First-principles data

NaAsP₂O₈ (C2/m, #12); DFT-r2SCAN; ΔE_f -2.0 eV/atom
La2AuZn3Ge4 (P-4m2); DFT-r2SCAN; ΔE_f -0.6 eV/atom
HfCuGaAl (Pmmm, #47); DFT-r2SCAN; ΔE_f -0.4 eV/atom
HfNiP (P6₃/mmc, #194); DFT-r2SCAN; ΔE_f -1.2 eV/atom
RhIrPd (Pmmn, #59); DFT-r2SCAN; ΔE_f 0.0 eV/atom
Li2Pd3Ge (P-3m1); DFT-r2SCAN; ΔE_f -0.6 eV/atom
SrNiSn₂ (R-3m, #166); DFT-r2SCAN; ΔE_f -0.5 eV/atom
Cu₄AuZn (P2₁/m, #11); DFT-r2SCAN; ΔE_f -0.1 eV/atom
NbZn₄ (Imma, #74); DFT-r2SCAN; ΔE_f -0.1 eV/atom
Li₃Mn₂HfSe₆ (C2/m, #12); DFT-r2SCAN; ΔE_f -1.2 eV/atom
Sr₂Cu₃O₄Br₂ (I4/mmm, #139); r2SCAN+U; ΔE_f -1.7 eV/atom
Sr₂Fe₂F₁₀·H₂O (Cmce, #64); r2SCAN+U; ΔE_f -3.0 eV/atom
SrCoGe₂ (Cmcm, #63); DFT-r2SCAN; ΔE_f -0.4 eV/atom
Ni₂VBO₆ (Pnma, #62); r2SCAN+U; ΔE_f -2.0 eV/atom
PtS4F (P-1); r2SCAN+rVV10; ΔE_f -0.5 eV/atom
ScAg₆Si₂ (P4/mmm, #123); DFT-r2SCAN; ΔE_f -0.1 eV/atom
Zn₂RhO₄ (P4₁22, #91); DFT-r2SCAN; ΔE_f -1.3 eV/atom
PbCrPaO6 (P312); DFT-r2SCAN; ΔE_f -2.4 eV/atom
KMnAmWO6 (P21); r2SCAN+U; ΔE_f -2.5 eV/atom
Ag₃AuZn (C2/m, #12); DFT-r2SCAN; ΔE_f -0.1 eV/atom
NbGeSb (P4/nmm, #129); DFT-r2SCAN; ΔE_f -0.4 eV/atom
SrPt4As6 (C2/c); DFT-r2SCAN; ΔE_f -0.8 eV/atom
ordered K₂.₅Na₀.₅P (P6₃/mmc, #194); r2SCAN+rVV10; ΔE_f -0.3 eV/atom
CsTl₅Bi₂ (Immm, #71); r2SCAN+rVV10; ΔE_f -0.1 eV/atom